First-principles data

formula	space group	case	functional	remark	result
ZnFe₂(SeO₄)₄ (001) surface	P1̄	-	DFT-r2SCAN	-	adsorption energy of H2O by r2SCAN -0.82 eV; adsorption energy of NH3 by r2SCAN -1.17 eV; adsorption energy of H2O less that of NH3 by r2SCAN 0.35 eV
D03 TaW₃ (110) surface	-	-	DFT-r2SCAN	-	adsorption energy of H2O by r2SCAN -0.81 eV; adsorption energy of NH3 by r2SCAN -1.16 eV; adsorption energy of H2O less that of NH3 by r2SCAN 0.35 eV
OsIr₃	P6₃/mmc	slab: large	DFT-r2SCAN	-	adsorption energy of H2O by r2SCAN -0.60 eV
Mg2Pt13Ag5	R-3m	(0001) surface	DFT-r2SCAN	-	adsorption energy of H2O by r2SCAN -0.33 eV; adsorption energy of NH3 by r2SCAN -0.87 eV; adsorption energy of H2O less that of NH3 by r2SCAN 0.54 eV
Ni₉AlSi₂ (0001) surface	P3̄m1	slab: large	DFT-r2SCAN	-	adsorption energy of H2O by r2SCAN -0.42 eV; adsorption energy of NH3 by r2SCAN -0.88 eV; adsorption energy of H2O less that of NH3 by r2SCAN 0.46 eV
IrCu3	Pnma	(010) surface, slab: large	DFT-r2SCAN	-	adsorption energy of H2O by r2SCAN -0.46 eV
Mg₂Pt₂Ru₃IrO₁₆ (010) surface	Imm2	slab: large	DFT-r2SCAN	-	adsorption energy of H2O by r2SCAN -1.47 eV; adsorption energy of NH3 by r2SCAN -2.29 eV; adsorption energy of H2O less that of NH3 by r2SCAN 0.82 eV
Ni₆PdSi (112) surface	P4/mmm	slab: large	DFT-r2SCAN	-	adsorption energy of H2O by r2SCAN -0.54 eV; adsorption energy of NH3 by r2SCAN -0.97 eV; adsorption energy of H2O less that of NH3 by r2SCAN 0.43 eV
Cu₂P (111) surface	Fm3̄m	slab: large	DFT-r2SCAN	-	adsorption energy of H2O by r2SCAN -0.38 eV
ReNi2	Immm	(010) surface, slab: large	DFT-r2SCAN	-	adsorption energy of H2O by r2SCAN -0.61 eV
σ-W₂Os (001) surface	-	slab: large	DFT-r2SCAN	-	adsorption energy of H2O by r2SCAN -1.01 eV; adsorption energy of NH3 by r2SCAN -1.37 eV; adsorption energy of H2O less that of NH3 by r2SCAN 0.35 eV
Ni₃Pt₅ (0001) surface	P3̄m1	slab: large	DFT-r2SCAN	-	adsorption energy of H2O by r2SCAN -0.34 eV; adsorption energy of NH3 by r2SCAN -1.08 eV; adsorption energy of H2O less that of NH3 by r2SCAN 0.74 eV
LiTiW₃Si₈N₁₆ (0001) surface	R3m	-	DFT-r2SCAN	-	adsorption energy of H2O by r2SCAN -0.95 eV
GaTiTe3Cl	P-3m1	(0001) surface	DFT-r2SCAN	-	adsorption energy of H2O by r2SCAN -0.09 eV
Co₃Ni (001) surface	P4/nmm	slab: large	DFT-r2SCAN	-	adsorption energy of H2O by r2SCAN -0.55 eV; adsorption energy of NH3 by r2SCAN -0.94 eV; adsorption energy of H2O less that of NH3 by r2SCAN 0.39 eV
Ni₂₁Sn₂B₆ (100) surface	Fm3̄m	slab: large	DFT-r2SCAN	-	adsorption energy of H2O by r2SCAN -0.82 eV; adsorption energy of NH3 by r2SCAN -1.27 eV; adsorption energy of H2O less that of NH3 by r2SCAN 0.45 eV
Ni₁₂Zn₄B (111) surface	Im3̄m	slab: large	DFT-r2SCAN	-	adsorption energy of H2O by r2SCAN -0.51 eV; adsorption energy of NH3 by r2SCAN -1.25 eV; adsorption energy of H2O less that of NH3 by r2SCAN 0.74 eV
IrZn (0001) surface	P6̄m2	slab: large	DFT-r2SCAN	-	adsorption energy of H2O by r2SCAN -0.34 eV
Cu₆InO₈ (111) surface	Fm3̄m	slab: large	DFT-r2SCAN	-	adsorption energy of H2O by r2SCAN -0.61 eV
Cu6PtO8	Pmmm	(010) surface, slab: large	DFT-r2SCAN	-	adsorption energy of H2O by r2SCAN -0.97 eV; adsorption energy of NH3 by r2SCAN -1.49 eV; adsorption energy of H2O less that of NH3 by r2SCAN 0.52 eV
CaCu₃Pt₂Ru₂O₁₂ (001) surface	Pmmn	slab: large	DFT-r2SCAN	-	adsorption energy of H2O by r2SCAN -1.12 eV; adsorption energy of NH3 by r2SCAN -1.59 eV; adsorption energy of H2O less that of NH3 by r2SCAN 0.47 eV
Heusler Co₂MnSi (110) surface	-	slab: large	DFT-r2SCAN	-	adsorption energy of H2O by r2SCAN -0.49 eV; adsorption energy of NH3 by r2SCAN -0.79 eV; adsorption energy of H2O less that of NH3 by r2SCAN 0.30 eV
Ti2VMo2Rh3C4	P63/mmc	(0001) surface, slab: large	DFT-r2SCAN	-	adsorption energy of H2O by r2SCAN -0.45 eV
Ni28Pt4Ge30BAs	P1	(001) surface, slab: large	DFT-r2SCAN	-	adsorption energy of H2O by r2SCAN -0.50 eV; adsorption energy of NH3 by r2SCAN -1.26 eV; adsorption energy of H2O less that of NH3 by r2SCAN 0.76 eV
NiPt (0001) surface	P3̄m1	-	DFT-r2SCAN	-	adsorption energy of H2O by r2SCAN -0.26 eV
Cu₂VI₅ (201̄) surface	Cm	slab: large	DFT-r2SCAN	-	adsorption energy of H2O by r2SCAN -0.24 eV
Co3Ni2	P4132	(110) surface, slab: large	DFT-r2SCAN	-	adsorption energy of H2O by r2SCAN -0.66 eV; adsorption energy of NH3 by r2SCAN -0.99 eV; adsorption energy of H2O less that of NH3 by r2SCAN 0.34 eV
Mo₄GaSi₇	Pm	slab: large	DFT-r2SCAN	−1.09 eV on another face	adsorption energy of H2O by r2SCAN -0.85 eV